Calculated properties

LAK with a full core hole on r2SCAN geometries gives an O atom (neighbours Zn at 1.95 Å (which has 4 O), In at 2.09 Å (5 O), In at 2.15 Å (6 O), Zn at 2.31 Å (5 O)) in amorphous In-Ga-Zn oxide (In:Ga:Zn = 1:1:4) (defect-free, quenched sample 1, 1 eV broadening, energy scale calibrated to ZnO's measured peak) (remark: not checked against measurements; a learned potential made the glass) an O K-edge XANES peak height (absolute cross section, peak 1 of 4) of 0.94 Mb, an O K-edge absorption cross section at the 2nd of 4 peaks of 0.92 Mb, a σ_peak (O K-edge XAS, peak 3 of 4) of 0.35 Mb and an O K-edge absorption cross section at the 4th of 4 peaks of 0.39 Mb.
r2SCAN with a full core hole predicts that an O atom (neighbours Ga at 1.80 Å (which has 4 O), Ga at 1.92 Å (5 O), In at 2.05 Å (6 O); 3.41 Å from the defect) at an O vacancy (charge +2; the missing O was bonded to 2 Ga and 1 Zn; nearest metals Ga at 2.3 Å, Zn at 2.6 Å, Ga at 3.0 Å, Ga at 3.4 Å and Zn at 3.4 Å) in InGaZnO4 in the amorphous phase (1 eV broadening, energies calibrated against the measured ZnO peak) (remark: not checked against measurements; a learned potential made the glass) has an O K-edge XANES peak height (absolute cross section, peak 1 of 2) of 1.00 Mb and an O K-edge absorption cross section at the 2nd of 2 peaks of 1.10 Mb.